Relaxed structures from a DFT study of O on S's site at the perfect screw dislocation in ZnS (F-43m)

They can include metastable forms and reference structures, such as a clean host or a free molecule. Learned potentials proposed many of the starting structures, and made any amorphous part.

The defect in the dipole's cell (OS287Zn288, charge -2), relaxed in r2SCAN:
576
Lattice="20.1315 -18.6379 1.9058 19.5898 18.6379 -1.9058 0 0 15.2456" pbc="T T T"
Zn 13.937 9.701 -0.674
Zn 27.186 9.739 -0.743
Zn 24.979 6.633 -0.646
S 24.98 8.967 -0.599
S 13.923 12.027 -0.603
S 22.779 5.847 -0.535
Zn 18.36 6.576 -0.528
S 18.362 8.908 -0.538
Zn 20.556 9.704 -0.51
S 20.547 12.034 -0.394
Zn 16.119 12.772 -0.438
Zn 22.739 12.832 -0.428
S 22.687 15.161 -0.199
S 16.016 15.085 -0.141
Zn 18.205 15.891 -0.101
S 1.869 -0.385 0.174
Zn 4.05 0.424 0.221
S 34.99 -0.462 0.341
Zn 37.168 0.347 0.253
Zn 11.918 -2.741 0.398
S 8.469 -0.349 0.41
S 4.029 2.751 0.446
S 29.709 -3.424 0.526
Zn 32.721 3.43 0.647
Zn 6.22 3.543 0.617
S 6.23 5.873 0.663
Zn 29.654 -5.733 0.769
Zn 30.544 0.273 0.768
S 32.712 5.773 0.791
S 30.529 2.632 0.864
Zn 8.44 6.635 0.881
Zn 10.654 9.782 0.941
Zn 28.298 6.604 1.028
Zn 9.795 -5.763 1.126
S 10.655 2.687 1.063
S 12.851 5.792 1.119
S 28.291 8.943 1.135
Zn 10.634 0.356 1.162
S 26.087 5.861 1.245
S 15.053 8.901 1.233
S 7.592 -6.56 1.311
Zn 12.863 3.455 1.267
Zn 26.091 3.529 1.294
Zn 15.052 6.57 1.28
Zn 23.868 9.734 1.324
S 9.807 -3.431 1.36
S 17.286 2.686 1.445
S 19.473 5.814 1.385
Zn 21.669 6.609 1.374
S 21.669 8.942 1.389
Zn 17.251 9.678 1.365
S 28.347 -0.357 1.502
S 23.895 2.747 1.465
Zn 19.48 3.482 1.492
S 17.243 12.003 1.464
S 23.86 12.067 1.455
Zn 19.429 12.799 1.525
Zn 5.283 -2.666 1.64
S 15.132 -0.455 1.572
S 21.746 -0.384 1.74
Zn 17.318 0.355 1.658
Zn 23.932 0.421 1.69
Zn 21.559 15.931 1.735
Zn 31.954 -2.873 1.752
S 19.376 15.124 1.754
S 19.668 -3.509 2.058
Zn 15.257 -2.761 2.074
Zn 21.857 -2.703 2.077
S 5.164 -0.358 2.108
S 38.28 -0.426 2.135
Zn 0.743 0.38 2.102
S 26.293 -3.45 2.213
Zn 19.745 -15.16 2.323
S 17.52 -6.637 2.346
Zn 19.71 -5.836 2.286
S 13.086 -3.557 2.31
Zn 28.476 -2.633 2.256
Zn 33.844 0.295 2.307
Zn 7.337 0.449 2.318
S 17.556 -15.958 2.372
S 19.744 -12.826 2.429
Zn 21.938 -12.028 2.44
S 21.942 -9.695 2.422
Zn 17.523 -8.969 2.447
S 24.135 -6.569 2.353
Zn 15.324 -12.092 2.536
Zn 24.142 -8.901 2.487
Zn 26.341 -5.783 2.461
S 33.829 2.639 2.521
S 7.334 2.77 2.534
S 15.328 -9.757 2.58
Zn 13.106 -5.872 2.552
S 31.697 -0.602 2.56
S 28.58 -9.667 2.674
S 30.805 -6.518 2.714
Zn 31.606 6.573 2.722
Zn 29.412 3.46 2.798
S 9.543 5.827 2.816
Zn 10.904 -8.923 2.865
Zn 9.538 3.491 2.922
S 29.404 5.805 2.903
S 11.74 8.938 2.875
S 10.904 -6.586 2.985
Zn 11.747 6.603 2.994
Zn 13.932 9.729 3.098
Zn 27.186 9.739 3.067
S 13.925 12.065 3.127
Zn 6.472 -5.786 3.248
Zn 32.969 -5.584 3.153
S 11.807 -0.516 3.218
S 13.97 2.658 3.205
S 27.201 2.759 3.188
S 16.162 5.789 3.201
Zn 24.98 6.632 3.164
S 24.98 8.967 3.213
Zn 16.166 3.454 3.328
S 22.779 5.847 3.277
Zn 18.36 6.577 3.283
S 18.362 8.908 3.273
Zn 20.556 9.704 3.302
O 32.973 -3.582 3.396
Zn 8.589 -2.619 3.418
Zn 13.983 0.315 3.427
Zn 27.221 0.436 3.403
S 20.594 2.718 3.411
Zn 22.787 3.515 3.367
S 20.547 12.034 3.418
Zn 16.129 12.787 3.374
Zn 22.74 12.832 3.383
S 6.417 -3.449 3.497
S 18.445 -0.415 3.594
S 25.038 -0.361 3.612
Zn 20.632 0.389 3.623
S 16.053 15.101 3.587
S 22.688 15.161 3.61
Zn 34.842 -2.868 3.65
Zn 18.236 15.896 3.669
Zn 18.554 -2.734 3.942
S 16.374 -3.542 3.998
S 22.981 -3.474 4.011
S 1.871 -0.387 3.981
Zn 4.051 0.422 4.03
Zn 25.178 -2.669 4.079
Zn 37.119 0.307 4.07
S 20.855 -15.927 4.217
S 20.825 -6.602 4.204
Zn 16.409 -5.866 4.247
Zn 23.021 -5.802 4.238
Zn 11.918 -2.741 4.209
S 34.936 -0.521 4.169
S 8.469 -0.348 4.221
Zn 16.433 -15.204 4.303
Zn 23.045 -15.124 4.26
S 23.049 -12.791 4.348
Zn 18.629 -12.069 4.342
S 18.635 -9.733 4.349
Zn 20.83 -8.934 4.321
S 29.747 -3.435 4.303
S 4.027 2.748 4.256
S 16.434 -12.865 4.425
S 25.255 -9.667 4.409
S 14.22 -6.652 4.446
S 27.461 -6.555 4.4
Zn 6.218 3.537 4.428
Zn 25.247 -12 4.46
Zn 14.217 -8.982 4.498
Zn 32.725 3.437 4.46
S 6.224 5.866 4.474
Zn 27.464 -8.89 4.552
Zn 29.667 -5.763 4.577
Zn 30.518 0.334 4.607
S 32.713 5.781 4.601
S 12.011 -9.726 4.74
S 30.52 2.672 4.667
Zn 8.433 6.616 4.693
Zn 28.298 6.606 4.836
Zn 10.634 9.728 4.756
Zn 9.795 -5.763 4.937
S 10.655 2.687 4.872
S 12.85 5.794 4.927
S 28.291 8.945 4.945
Zn 31.966 -2.888 5.048
Zn 10.634 0.357 4.973
S 15.043 8.916 5.022
S 7.591 -6.56 5.122
Zn 12.864 3.456 5.077
Zn 26.092 3.529 5.105
S 26.087 5.862 5.056
Zn 15.049 6.581 5.082
Zn 23.868 9.734 5.135
S 9.806 -3.431 5.17
S 19.473 5.814 5.196
Zn 21.669 6.61 5.185
S 21.669 8.942 5.201
Zn 17.245 9.679 5.173
S 28.341 -0.365 5.308
S 17.286 2.687 5.255
S 23.895 2.748 5.276
Zn 19.48 3.483 5.303
S 17.242 12.007 5.272
S 23.859 12.068 5.267
Zn 19.43 12.805 5.334
S 15.132 -0.455 5.382
Zn 5.284 -2.667 5.451
Zn 17.317 0.356 5.469
Zn 23.933 0.421 5.5
Zn 21.559 15.932 5.544
S 21.747 -0.383 5.55
S 19.373 15.13 5.555
S 19.67 -3.508 5.869
Zn 15.257 -2.761 5.885
Zn 21.859 -2.703 5.886
S 5.164 -0.359 5.918
S 38.287 -0.424 5.939
Zn 0.748 0.383 5.907
S 26.333 -3.444 6.016
Zn 19.73 -15.173 6.134
Zn 19.711 -5.835 6.096
S 13.086 -3.556 6.121
Zn 28.545 -2.633 6.095
Zn 33.806 0.304 6.12
Zn 7.338 0.446 6.129
S 17.541 -15.983 6.185
S 19.74 -12.835 6.24
S 21.943 -9.697 6.233
S 17.521 -6.636 6.157
S 24.141 -6.567 6.164
Zn 15.325 -12.089 6.346
Zn 21.934 -12.032 6.25
Zn 17.524 -8.968 6.257
Zn 24.143 -8.9 6.297
Zn 26.346 -5.776 6.275
S 33.83 2.654 6.335
S 7.333 2.767 6.345
S 15.329 -9.754 6.39
Zn 13.106 -5.872 6.363
S 31.665 -0.548 6.352
S 28.561 -9.688 6.488
S 30.768 -6.582 6.538
Zn 31.607 6.578 6.534
Zn 29.408 3.475 6.616
S 9.54 5.818 6.628
Zn 10.904 -8.921 6.675
Zn 9.537 3.483 6.734
S 29.403 5.816 6.715
S 11.738 8.918 6.693
S 10.904 -6.585 6.796
Zn 11.745 6.586 6.808
Zn 13.944 9.671 6.929
Zn 27.186 9.74 6.879
Zn 32.975 -5.854 6.964
S 11.808 -0.516 7.029
S 13.97 2.658 7.016
S 27.201 2.758 6.998
S 16.159 5.793 7.006
Zn 24.98 6.633 6.976
S 24.98 8.967 7.025
S 13.942 11.996 6.98
Zn 6.472 -5.786 7.06
S 32.946 -3.542 7.133
Zn 16.165 3.457 7.137
S 22.78 5.847 7.089
Zn 18.358 6.579 7.093
S 18.358 8.911 7.082
Zn 20.554 9.706 7.113
Zn 8.589 -2.62 7.23
Zn 13.983 0.315 7.238
Zn 27.225 0.432 7.216
S 20.594 2.719 7.222
Zn 22.788 3.515 7.178
S 20.545 12.037 7.228
Zn 16.132 12.777 7.183
Zn 22.739 12.833 7.194
S 6.417 -3.449 7.308
Zn 35.115 -2.767 7.44
S 18.445 -0.414 7.405
S 25.04 -0.361 7.421
Zn 20.632 0.39 7.433
S 16.092 15.097 7.432
S 22.687 15.163 7.421
Zn 18.27 15.902 7.491
S 16.374 -3.541 7.809
S 22.985 -3.474 7.816
Zn 18.554 -2.733 7.752
S 1.873 -0.385 7.79
Zn 4.053 0.422 7.84
Zn 25.185 -2.671 7.871
Zn 37.164 0.348 7.876
S 20.856 -15.925 8.026
S 20.826 -6.601 8.014
Zn 23.022 -5.802 8.047
Zn 11.918 -2.741 8.021
S 34.987 -0.46 7.965
S 8.469 -0.35 8.032
Zn 16.433 -15.199 8.11
Zn 23.046 -15.124 8.07
Zn 20.832 -8.934 8.131
Zn 16.41 -5.865 8.058
S 4.027 2.748 8.066
S 16.436 -12.859 8.235
S 23.047 -12.792 8.159
Zn 18.63 -12.067 8.152
S 18.636 -9.731 8.16
S 25.25 -9.67 8.221
S 27.456 -6.559 8.214
S 29.678 -3.434 8.16
Zn 6.218 3.536 8.239
Zn 25.245 -12.002 8.272
Zn 14.218 -8.979 8.309
S 14.22 -6.65 8.257
Zn 30.532 0.348 8.337
Zn 32.721 3.445 8.269
S 6.223 5.865 8.286
Zn 27.458 -8.893 8.366
Zn 29.663 -5.762 8.399
S 32.714 5.788 8.413
S 30.516 2.688 8.483
Zn 8.432 6.614 8.505
S 12.012 -9.721 8.551
Zn 10.633 9.722 8.569
Zn 9.794 -5.763 8.748
S 10.655 2.683 8.685
S 12.85 5.786 8.742
Zn 28.298 6.608 8.651
Zn 10.634 0.353 8.785
S 28.291 8.947 8.758
S 7.591 -6.559 8.934
Zn 12.863 3.449 8.89
Zn 26.092 3.529 8.915
S 26.087 5.862 8.867
Zn 15.053 6.561 8.901
S 15.052 8.892 8.852
Zn 23.866 9.735 8.947
S 9.806 -3.431 8.983
S 19.471 5.816 9.007
Zn 21.668 6.61 8.996
S 21.667 8.944 9.012
Zn 17.248 9.676 8.987
Zn 31.791 -2.726 9.082
S 28.35 -0.348 9.125
S 17.284 2.689 9.066
S 23.896 2.747 9.086
Zn 19.48 3.483 9.115
S 17.242 12.004 9.087
S 23.857 12.068 9.079
Zn 19.431 12.803 9.149
S 15.132 -0.454 9.194
Zn 5.284 -2.667 9.263
Zn 17.317 0.357 9.28
Zn 23.933 0.419 9.31
S 21.746 -0.384 9.36
S 19.384 15.129 9.379
Zn 21.568 15.934 9.36
S 19.67 -3.508 9.678
Zn 15.257 -2.76 9.696
Zn 21.86 -2.704 9.692
S 5.164 -0.359 9.729
S 38.301 -0.417 9.749
Zn 0.761 0.388 9.719
S 26.292 -3.448 9.835
Zn 19.745 -15.159 9.946
Zn 19.712 -5.835 9.906
S 13.086 -3.555 9.933
Zn 28.472 -2.617 9.923
Zn 33.837 0.306 9.918
Zn 7.338 0.446 9.941
S 17.555 -15.956 9.995
S 21.942 -9.695 10.044
S 17.521 -6.635 9.967
S 24.135 -6.569 9.976
S 19.744 -12.825 10.051
Zn 21.938 -12.028 10.062
Zn 17.525 -8.966 10.068
Zn 24.141 -8.901 10.11
Zn 26.341 -5.781 10.088
S 31.666 -0.515 10.133
S 33.832 2.653 10.141
Zn 15.326 -12.086 10.156
S 15.33 -9.751 10.201
Zn 13.106 -5.871 10.174
S 7.333 2.767 10.156
S 28.56 -9.69 10.299
Zn 31.607 6.579 10.346
S 30.764 -6.586 10.351
Zn 29.405 3.477 10.429
S 9.54 5.818 10.44
Zn 10.905 -8.92 10.487
Zn 9.538 3.483 10.546
S 29.402 5.818 10.53
S 11.739 8.917 10.505
S 10.904 -6.584 10.608
Zn 11.745 6.585 10.621
Zn 13.944 9.668 10.748
Zn 27.187 9.738 10.692
Zn 32.963 -5.857 10.782
S 11.807 -0.517 10.841
S 13.97 2.656 10.83
S 27.198 2.764 10.813
S 16.16 5.789 10.827
Zn 24.981 6.632 10.787
S 24.98 8.966 10.835
S 13.942 11.992 10.796
Zn 6.47 -5.786 10.872
S 22.78 5.847 10.899
Zn 18.358 6.577 10.906
S 18.358 8.909 10.897
Zn 20.554 9.706 10.926
S 32.936 -3.547 11.022
Zn 8.586 -2.62 11.043
Zn 27.22 0.438 11.026
S 20.594 2.718 11.033
Zn 16.166 3.453 10.951
Zn 22.789 3.514 10.989
S 20.543 12.037 11.044
Zn 16.13 12.775 10.998
Zn 22.737 12.834 11.008
S 6.413 -3.449 11.123
Zn 13.983 0.314 11.051
S 18.445 -0.414 11.216
S 25.036 -0.359 11.234
Zn 20.633 0.389 11.245
S 22.681 15.163 11.243
Zn 35.105 -2.763 11.266
S 16.09 15.096 11.25
Zn 18.268 15.901 11.311
S 16.375 -3.541 11.62
S 22.971 -3.475 11.63
Zn 18.555 -2.734 11.562
S 1.877 -0.384 11.604
Zn 25.164 -2.667 11.694
Zn 4.057 0.424 11.653
Zn 37.174 0.35 11.685
S 20.862 -15.92 11.838
S 20.822 -6.602 11.825
Zn 11.918 -2.742 11.832
S 34.993 -0.457 11.773
S 8.467 -0.349 11.845
Zn 16.435 -15.194 11.922
Zn 23.051 -15.121 11.882
Zn 20.83 -8.933 11.943
Zn 16.41 -5.865 11.869
Zn 23.018 -5.803 11.859
S 4.03 2.75 11.879
S 16.436 -12.856 12.047
S 23.049 -12.79 11.971
Zn 18.631 -12.065 11.964
S 18.635 -9.73 11.972
S 25.25 -9.67 12.032
S 27.454 -6.56 12.025
S 29.668 -3.431 11.975
Zn 25.247 -12.001 12.084
Zn 14.219 -8.979 12.12
S 14.22 -6.65 12.069
Zn 32.724 3.439 12.078
Zn 6.221 3.538 12.051
S 6.224 5.866 12.097
Zn 27.457 -8.892 12.178
Zn 29.66 -5.756 12.212
Zn 30.503 0.339 12.183
S 32.713 5.782 12.224
S 30.519 2.676 12.291
Zn 8.434 6.617 12.316
S 12.012 -9.721 12.363
Zn 10.633 9.729 12.379
S 10.654 2.685 12.498
Zn 28.299 6.604 12.468
Zn 9.795 -5.763 12.56
Zn 10.633 0.355 12.597
S 12.85 5.79 12.556
S 28.291 8.944 12.572
S 7.591 -6.56 12.745
Zn 12.863 3.452 12.703
Zn 26.092 3.53 12.73
S 26.087 5.862 12.681
Zn 15.051 6.57 12.717
S 15.046 8.902 12.677
S 9.806 -3.431 12.794
S 19.472 5.814 12.818
Zn 21.669 6.609 12.807
S 21.669 8.942 12.823
Zn 17.246 9.675 12.802
Zn 23.868 9.734 12.757
S 28.338 -0.366 12.933
S 17.286 2.686 12.879
S 23.896 2.748 12.899
Zn 19.481 3.482 12.926
S 17.239 12.003 12.902
S 23.859 12.067 12.889
Zn 31.783 -2.751 12.973
S 15.132 -0.455 13.006
Zn 19.425 12.806 12.964
Zn 5.279 -2.667 13.078
Zn 17.318 0.355 13.092
Zn 23.933 0.421 13.125
S 21.746 -0.383 13.173
S 19.357 15.129 13.211
Zn 21.546 15.931 13.18
S 19.667 -3.509 13.491
Zn 15.257 -2.762 13.507
Zn 21.854 -2.703 13.508
S 5.163 -0.358 13.544
Zn 0.761 0.388 13.532
S 26.284 -3.45 13.645
S 38.3 -0.417 13.562
Zn 19.71 -5.836 13.719
S 13.086 -3.556 13.744
Zn 33.845 0.304 13.729
S 17.557 -15.955 13.806
Zn 19.747 -15.158 13.757
S 17.52 -6.636 13.78
S 24.131 -6.57 13.787
Zn 28.479 -2.647 13.769
Zn 7.337 0.449 13.754
S 19.744 -12.824 13.863
Zn 21.939 -12.028 13.874
S 21.941 -9.695 13.856
Zn 17.524 -8.967 13.88
Zn 24.14 -8.901 13.922
Zn 26.336 -5.781 13.898
S 31.675 -0.528 13.945
Zn 15.325 -12.087 13.969
S 15.328 -9.753 14.013
Zn 13.106 -5.872 13.986
S 33.833 2.649 13.952
S 7.333 2.77 13.969
S 28.561 -9.689 14.11
S 30.765 -6.582 14.161
Zn 31.607 6.573 14.159
Zn 10.904 -8.922 14.3
Zn 29.416 3.455 14.252
S 9.541 5.824 14.252
S 29.405 5.801 14.344
S 11.739 8.93 14.317
S 10.904 -6.585 14.42
Zn 9.538 3.488 14.358
Zn 11.745 6.597 14.433
Zn 32.972 -5.869 14.606
S 13.97 2.657 14.641
S 27.202 2.758 14.625
S 16.162 5.788 14.637
Zn 6.472 -5.786 14.683
S 11.807 -0.516 14.653
Zn 27.225 0.434 14.836
S 20.594 2.717 14.845
Zn 16.167 3.453 14.763
Zn 22.787 3.515 14.801
S 32.936 -3.566 14.909
S 6.417 -3.449 14.932
Zn 8.589 -2.619 14.853
Zn 13.983 0.314 14.862
S 18.445 -0.416 15.028
S 25.039 -0.36 15.048
Zn 35.105 -2.775 15.085
Zn 20.632 0.389 15.057
S 16.374 -3.542 15.433
S 22.971 -3.476 15.444
Zn 18.554 -2.734 15.376
Zn 25.164 -2.669 15.505
S 20.862 -15.92 15.65
S 20.822 -6.602 15.638
Zn 16.436 -15.196 15.734
Zn 23.052 -15.12 15.694
Zn 16.409 -5.867 15.682
Zn 23.018 -5.804 15.672
S 23.051 -12.789 15.782
Zn 18.63 -12.066 15.776
S 18.635 -9.731 15.784
S 25.253 -9.668 15.844
Zn 20.83 -8.934 15.755
S 27.454 -6.558 15.833
S 16.436 -12.858 15.858
Zn 25.249 -11.999 15.896
Zn 14.217 -8.982 15.933
S 14.219 -6.653 15.881
Zn 27.461 -8.889 15.99
S 12.011 -9.726 16.175
